Computed values

Formula  Functional  Shortest distance across [Å]  Interface dipole [eV]
Fm-3m Au(100) on P42/mnm MnO2(100)  r²SCAN+rVV10  2.20  -2.03
film of hexagonal La(0001) on SrY₂O₄(101)  r²SCAN+rVV10  2.36  1.11
Fm-3m Au(111) on I41/amd TiO2(101)  r²SCAN+rVV10  2.44  0.103
film of PdSi(011) on cubic ZnS(100)  r²SCAN+rVV10  2.30  0.743
film of CuSe₂(010) on MgI₂(0001)  r²SCAN+rVV10  3.77  0.199
film of tetragonal YSi₂(001) on ZnSe(100)  r²SCAN+rVV10  2.36  -1.41
film of Mo(110) on BeO(112̄0)  r²SCAN+rVV10  2.25  0.963
film of TaMoN(001) on AlN(101̄0)  r²SCAN+rVV10  2.27  -1.13
film of NiSb(101̄0) on NaCl(100)  r²SCAN+rVV10  3.33  0.160
film of NiB(010) on MgO(100), fit 2  r²SCAN+rVV10  2.30  1.25
film of Pt(100) on BeTe(100), fit 2  r²SCAN+rVV10  2.34  -0.437
film of TmAu(100) on ZnSnO₃(112̄0)  r²SCAN+rVV10  2.09  -1.24
film of LiF(100) on CoCr₂O₄(100)  r²SCAN+rVV10  1.98  -1.04
film of NiAl(110) on SrHfO₃(001)  r²SCAN+rVV10  1.81  1.71
Fm-3m Ir(100) on I41/a CaMoO4(001)  r²SCAN+rVV10  2.02  1.25
film of HfTe₃(001) on monoclinic Ga₂O₃(100)  r²SCAN+rVV10  3.31  -0.316